DFT results

Mo(CO)6 adsorbed on a full inhibitor layer of methanesulfonic acid (bound by MeSO3H + NH2* → CH3SO3* + NH3; 3.4 per nm²) on amorphous Si$_3$N$_4$ surface with 4.3 NH$_2$ nm⁻² and 4.3 NH nm⁻² (cell footprint 1.16 nm²) was studied in r²SCAN+rVV10 (remark: one patch of a glass that a learned potential made; the slab has a lower form), where its shortest distance from the molecule's O to the surface's H equals 2.31 Å, its height of the precursor's Mo above the undisturbed layer's top heavy atom equals 2.0 Å and its net Bader charge of the adsorbed molecule equals -0.02 e.

MoO2Cl2 adsorbed on a full inhibitor layer of 1,2-ethanedithiol (bound by ethanedithiol + OH* → C2H5S2* + H2O; 2.7 per nm²), less one molecule per cell, on amorphous Al$_2$O$_3$ surface with an OH density of 7.2 nm⁻² (cell footprint 1.11 nm²) was studied in r²SCAN+rVV10 (remark: one patch of a glass that a learned potential made; the slab has a lower form), where its shortest distance from the molecule's O to the surface's H equals 1.70 Å, its shortest distance from the molecule's Mo to an inhibitor's S equals 2.57 Å, its height of the precursor's Mo above the undisturbed layer's top heavy atom equals 0.0 Å and its net Bader charge of the adsorbed molecule equals -0.31 e.

Within r²SCAN+rVV10, dicobalt hexacarbonyl tert-butylacetylene adsorbed on amorphous SiO$_2$ surface with an OH density of 4.1 nm⁻² (cell footprint 1.45 nm²) (remark: one patch of a glass that a learned potential made; the slab has a lower form) is found to have a shortest distance from the molecule's O to the surface's H of 2.08 Å and a net Bader charge of the adsorbed molecule of 0.00 e.